DFT results

cubic Ba<sub>12</sub>Ga<sub>3</sub>O<sub>4</sub> (Im-3)
functional: r²SCAN+rVV10
avg. Bader charge (Ba): 1.02 e
avg. Bader charge (Ga): -2.08 e
avg. Bader charge (O): -1.49 e

rhombohedral TaHPo<sub>2</sub> (R3m)
functional: r²SCAN+rVV10
avg. Bader charge (Ta): 1.35 e
avg. Bader charge (H): -0.52 e
avg. Bader charge (Po): -0.41 e

tetragonal CsTlPo<sub>2</sub> (I4/mcm)
functional: r²SCAN+rVV10
avg. Bader charge (Cs): 0.73 e
avg. Bader charge (Tl): 0.34 e
avg. Bader charge (Po): -0.53 e

CsNaTcF6 (P-31c)
functional: r²SCAN
avg. Bader charge (Cs): 0.96 e
avg. Bader charge (Na): 0.91 e
avg. Bader charge (Tc): 2.41 e
avg. Bader charge (F): -0.71 e

CaGaSi (P63/mmc)
functional: r²SCAN
avg. Bader charge (Ca): 1.37 e
avg. Bader charge (Ga): -0.46 e
avg. Bader charge (Si): -0.92 e

NbSeSBr₂ (P-1)
functional: r²SCAN+rVV10
avg. Bader charge (Nb): 1.70 e
avg. Bader charge (Se): -0.12 e
avg. Bader charge (S): -0.48 e
avg. Bader charge (Br): -0.55 e

cubic Ca<sub>3</sub>Ti<sub>2</sub>Si<sub>3</sub>O<sub>12</sub> (Ia-3d)
functional: r²SCAN+U
avg. Bader charge (Ca): 1.62 e
avg. Bader charge (Ti): 2.11 e
avg. Bader charge (Si): 3.30 e
avg. Bader charge (O): -1.58 e

Ca3Y9Al18CrSiO48 (P1)
functional: r²SCAN+U
avg. Bader charge (Ca): 1.60 e
avg. Bader charge (Y): 2.26 e
avg. Bader charge (Al): 2.57 e
avg. Bader charge (Cr): 2.26 e
avg. Bader charge (Si): 3.30 e
avg. Bader charge (O): -1.60 e

triclinic C<sub>8</sub>H<sub>10</sub>Br<sub>2</sub>Cl<sub>4</sub>N<sub>6</sub>O<sub>2</sub>Pd (P-1)
functional: r²SCAN+rVV10
avg. Bader charge (Cl): -0.56 e

orthorhombic ErIrGa (Pnma)
functional: r²SCAN
avg. Bader charge (Er): 1.62 e
avg. Bader charge (Ir): -1.80 e
avg. Bader charge (Ga): 0.18 e

monoclinic La<sub>2</sub>Cl<sub>3</sub> (lanthanum sesquichloride) (C2/m)
functional: r²SCAN+rVV10
avg. Bader charge (La): 1.16 e
avg. Bader charge (Cl): -0.77 e

monoclinic Sc<sub>6</sub>Te<sub>3</sub>SeS<sub>2</sub> (C2/m)
functional: r²SCAN
avg. Bader charge (Sc): 1.54 e
avg. Bader charge (Te): -1.33 e
avg. Bader charge (Se): -1.57 e
avg. Bader charge (S): -1.85 e